a-InGaZnO (In:Ga:Zn = 3:1:2), O atom (neighbours Ga at 1.90 Å (which has 4 O), Zn at 2.03 Å (4 O), Zn at 2.05 Å (4 O), In at 2.32 Å (5 O)), non-defective cell, melt-quench realization 3, spectrum broadened by 1 eV, photon energies calibrated using the experimental ZnO peak
functional: LAK with a full core hole on r2SCAN geometries
remark: not checked against measurements; a learned potential made the glass
maximum cross section σ<sub>max</sub> of the sole O K-edge absorption peak: 1.15 Mb

amorphous-phase InGaZnO<sub>4</sub>, O atom (neighbours Zn at 1.90 Å (which has 4 O), Zn at 1.93 Å (5 O), In at 2.05 Å (5 O)), non-defective cell, melt-quench realization 3, spectrum broadened by 1 eV, photon energies calibrated using the experimental ZnO peak
functional: r2SCAN with half a core hole
remark: not checked against measurements; a learned potential made the glass
X-ray absorption cross-section σ at O K-edge peak 1 of 4: 0.96 Mb
oxygen K-edge photoabsorption cross section at peak 2 of 4: 0.96 Mb
σ<sub>abs</sub> at the 3rd of 4 O K-edge peaks: 0.61 Mb
O K-edge XAS intensity at the top of peak 4 of 4 (as a cross section): 0.55 Mb

amorphous In-Ga-Zn oxide (In:Ga:Zn = 2:1:1), O atom (neighbours Ga at 1.92 Å (which has 4 O), In at 2.11 Å (5 O), In at 2.25 Å (6 O), In at 2.45 Å (5 O)), defect-free, quenched sample 3, 1 eV broadening, energy scale calibrated to ZnO's measured peak
functional: r2SCAN with a full core hole
remark: not checked against measurements; a learned potential made the glass
X-ray absorption cross-section σ at O K-edge peak 1 of 4: 1.23 Mb
oxygen K-edge photoabsorption cross section at peak 2 of 4: 0.80 Mb
σ<sub>abs</sub> at the 3rd of 4 O K-edge peaks: 0.64 Mb
O K-edge XAS intensity at the top of peak 4 of 4 (as a cross section): 0.48 Mb

a-InGaZnO (In:Ga:Zn = 1:1:4), O atom (of a hydroxyl; neighbours Ga at 1.99 Å (which has 5 O), Zn at 2.01 Å (4 O), Zn at 2.18 Å (5 O); H at 0.979 Å; 0.98 Å from the defect) at interstitial H (charge +1; as a hydroxyl; nearest metals Zn at 2.4 Å, Ga at 2.5 Å, Zn at 2.7 Å, Zn at 2.7 Å and Zn at 2.7 Å), broadening = 1 eV, energy calibrated to expt. ZnO peak
functional: r2SCAN with half a core hole
remark: not checked against measurements; a learned potential made the glass; includes a lasting rearrangement of the glass
X-ray absorption cross-section σ at O K-edge peak 1 of 2: 0.91 Mb
oxygen K-edge photoabsorption cross section at peak 2 of 2: 1.29 Mb

a-In-Zn-O (cation ratio In:Zn = 1:3), O atom (neighbours Zn at 1.91 Å (which has 3 O), Zn at 2.00 Å (4 O), Zn at 2.01 Å (4 O), In at 2.14 Å (5 O); 3.08 Å from the defect) at an O vacancy (charge +2; the missing O was bonded to 2 In and 2 Zn; nearest metals In at 2.2 Å, Zn at 2.5 Å, Zn at 2.5 Å, In at 2.7 Å and In at 3.2 Å), broadening = 1 eV, energy calibrated to expt. ZnO peak
functional: r2SCAN with a full core hole
remark: not checked against measurements; a learned potential made the glass
X-ray absorption cross-section σ at O K-edge peak 1 of 2: 1.08 Mb
oxygen K-edge photoabsorption cross section at peak 2 of 2: 0.62 Mb

amorphous In-Ga-Zn oxide (In:Ga:Zn = 1:1:2), O atom (of a hydroxyl; neighbours Zn at 1.97 Å (which has 4 O), In at 2.13 Å (6 O); H at 0.986 Å; 0.99 Å from the defect) at interstitial H (charge +1; as a hydroxyl; nearest metals Zn at 2.6 Å, In at 2.6 Å, In at 2.8 Å, Zn at 2.8 Å and Ga at 3.0 Å), 1 eV broadening, energy scale calibrated to ZnO's measured peak
functional: r2SCAN with a full core hole
remark: not checked against measurements; a learned potential made the glass
X-ray absorption cross-section σ at O K-edge peak 1 of 3: 0.96 Mb
oxygen K-edge photoabsorption cross section at peak 2 of 3: 1.33 Mb
σ<sub>abs</sub> at the 3rd of 3 O K-edge peaks: 0.40 Mb

a-In-Ga-O (cation ratio In:Ga = 3:1), O atom (neighbours In at 2.06 Å (which has 4 O), In at 2.09 Å (6 O), Ga at 2.18 Å (5 O), In at 2.22 Å (5 O)), non-defective cell, melt-quench realization 2, spectrum broadened by 1 eV, photon energies calibrated using the experimental ZnO peak
functional: r2SCAN with half a core hole
remark: not checked against measurements; a learned potential made the glass
X-ray absorption cross-section σ at O K-edge peak 1 of 3: 1.02 Mb
oxygen K-edge photoabsorption cross section at peak 2 of 3: 0.84 Mb
σ<sub>abs</sub> at the 3rd of 3 O K-edge peaks: 0.82 Mb

a-InGaZnO (In:Ga:Zn = 5:1:3), O atom (neighbours In at 2.07 Å (which has 5 O), In at 2.12 Å (6 O), In at 2.23 Å (5 O), In at 2.28 Å (5 O); 2.43 Å from the defect) at an O vacancy (charge +2; the missing O was bonded to 3 In; nearest metals In at 2.1 Å, In at 2.4 Å, In at 2.5 Å, Ga at 3.1 Å and Zn at 3.5 Å), broadening = 1 eV, energy calibrated to expt. ZnO peak
functional: LAK with a full core hole on r2SCAN geometries
remark: not checked against measurements; a learned potential made the glass
X-ray absorption cross-section σ at O K-edge peak 1 of 4: 0.87 Mb
oxygen K-edge photoabsorption cross section at peak 2 of 4: 0.67 Mb
σ<sub>abs</sub> at the 3rd of 4 O K-edge peaks: 0.57 Mb
O K-edge XAS intensity at the top of peak 4 of 4 (as a cross section): 0.53 Mb

a-InGaZnO (In:Ga:Zn = 3:1:1), O atom (neighbours Ga at 1.99 Å (which has 5 O), In at 2.11 Å (6 O), In at 2.15 Å (6 O), In at 2.24 Å (6 O)), non-defective cell, melt-quench realization 4, spectrum broadened by 1 eV, photon energies calibrated using the experimental ZnO peak
functional: r2SCAN with half a core hole
remark: not checked against measurements; a learned potential made the glass
X-ray absorption cross-section σ at O K-edge peak 1 of 2: 1.29 Mb
oxygen K-edge photoabsorption cross section at peak 2 of 2: 1.09 Mb

amorphous In-Ga-Zn oxide (In:Ga:Zn = 10:1:1), O atom (neighbours In at 2.11 Å (which has 5 O), In at 2.23 Å (4 O), In at 2.25 Å (5 O), In at 2.34 Å (5 O); 2.09 Å from the defect) at an O vacancy (charge +2; the missing O was bonded to 4 In; nearest metals In at 2.1 Å, In at 2.3 Å, In at 2.7 Å, In at 2.9 Å and In at 3.2 Å), 1 eV broadening, energy scale calibrated to ZnO's measured peak
functional: r2SCAN with half a core hole
remark: not checked against measurements; a learned potential made the glass
X-ray absorption cross-section σ at O K-edge peak 1 of 3: 1.35 Mb
oxygen K-edge photoabsorption cross section at peak 2 of 3: 0.72 Mb
σ<sub>abs</sub> at the 3rd of 3 O K-edge peaks: 0.85 Mb

a-In-Zn-O (cation ratio In:Zn = 1:1), O atom (neighbours Zn at 1.95 Å (which has 4 O), Zn at 2.04 Å (4 O), In at 2.21 Å (5 O), In at 2.23 Å (6 O)), non-defective cell, melt-quench realization 3, spectrum broadened by 1 eV, photon energies calibrated using the experimental ZnO peak
functional: LAK with a full core hole on r2SCAN geometries
remark: not checked against measurements; a learned potential made the glass
X-ray absorption cross-section σ at O K-edge peak 1 of 4: 1.03 Mb
oxygen K-edge photoabsorption cross section at peak 2 of 4: 0.83 Mb
σ<sub>abs</sub> at the 3rd of 4 O K-edge peaks: 0.80 Mb
O K-edge XAS intensity at the top of peak 4 of 4 (as a cross section): 0.39 Mb

a-InGaZnO (In:Ga:Zn = 1:3:2), O atom (neighbours Ga at 1.85 Å (which has 4 O), Ga at 1.99 Å (4 O), Zn at 1.99 Å (4 O), In at 2.37 Å (5 O); 2.45 Å from the defect) at an O vacancy (charge 0; the missing O was bonded to 2 In and 1 Ga; nearest metals In at 1.6 Å, Ga at 1.9 Å, In at 2.0 Å, Ga at 3.2 Å and Ga at 3.2 Å), broadening = 1 eV, energy calibrated to expt. ZnO peak
functional: r2SCAN with a full core hole
remark: not checked against measurements; a learned potential made the glass
X-ray absorption cross-section σ at O K-edge peak 1 of 2: 1.13 Mb
oxygen K-edge photoabsorption cross section at peak 2 of 2: 0.42 Mb

a-In-Ga-O (cation ratio In:Ga = 1:1), O atom (neighbours In at 2.18 Å (which has 6 O), In at 2.21 Å (6 O), In at 2.28 Å (7 O), In at 2.30 Å (6 O)), non-defective cell, melt-quench realization 4, spectrum broadened by 1 eV, photon energies calibrated using the experimental ZnO peak
functional: r2SCAN with half a core hole
remark: not checked against measurements; a learned potential made the glass
X-ray absorption cross-section σ at O K-edge peak 1 of 3: 1.23 Mb
oxygen K-edge photoabsorption cross section at peak 2 of 3: 1.09 Mb
σ<sub>abs</sub> at the 3rd of 3 O K-edge peaks: 0.39 Mb

amorphous-phase Ga<sub>2</sub>O<sub>3</sub>, O atom (neighbours Ga at 1.86 Å (which has 4 O), Ga at 1.88 Å (4 O), Ga at 1.94 Å (6 O)), non-defective cell, melt-quench realization 2, spectrum broadened by 1 eV, photon energies calibrated using the experimental ZnO peak
functional: r2SCAN with half a core hole
remark: not checked against measurements; a learned potential made the glass
X-ray absorption cross-section σ at O K-edge peak 1 of 3: 1.25 Mb
oxygen K-edge photoabsorption cross section at peak 2 of 3: 1.32 Mb
σ<sub>abs</sub> at the 3rd of 3 O K-edge peaks: 0.43 Mb

a-InGaZnO (In:Ga:Zn = 2:1:2), O atom (neighbours Zn at 2.00 Å (which has 4 O), Zn at 2.03 Å (4 O), In at 2.08 Å (4 O), In at 2.20 Å (5 O); 2.93 Å from the defect) at an O vacancy (charge 0; the missing O was bonded to 2 In and 2 Zn; nearest metals Zn at 1.8 Å, In at 1.9 Å, Zn at 2.2 Å, In at 2.5 Å and In at 2.9 Å), broadening = 1 eV, energy calibrated to expt. ZnO peak
functional: LAK with a full core hole on r2SCAN geometries
remark: not checked against measurements; a learned potential made the glass; it may ionize in a larger cell
X-ray absorption cross-section σ at O K-edge peak 1 of 5: 1.07 Mb
oxygen K-edge photoabsorption cross section at peak 2 of 5: 0.89 Mb
σ<sub>abs</sub> at the 3rd of 5 O K-edge peaks: 0.45 Mb
O K-edge XAS intensity at the top of peak 4 of 5 (as a cross section): 0.47 Mb
O K-edge XAS intensity at the top of peak 5 of 5 (as a cross section): 0.47 Mb

a-InGaZnO (In:Ga:Zn = 5:1:6), O atom (neighbours Zn at 1.98 Å (which has 4 O), In at 2.07 Å (4 O), Zn at 2.09 Å (4 O), Zn at 2.13 Å (4 O); 2.54 Å from the defect) at an O vacancy (charge +2; the missing O was bonded to 2 In and 2 Zn; nearest metals In at 2.5 Å, Zn at 2.6 Å, Zn at 2.6 Å, Zn at 2.6 Å and In at 2.7 Å), broadening = 1 eV, energy calibrated to expt. ZnO peak
functional: r2SCAN with a full core hole
remark: not checked against measurements; a learned potential made the glass
X-ray absorption cross-section σ at O K-edge peak 1 of 5: 0.99 Mb
oxygen K-edge photoabsorption cross section at peak 2 of 5: 0.90 Mb
σ<sub>abs</sub> at the 3rd of 5 O K-edge peaks: 0.67 Mb
O K-edge XAS intensity at the top of peak 4 of 5 (as a cross section): 0.53 Mb
O K-edge XAS intensity at the top of peak 5 of 5 (as a cross section): 0.56 Mb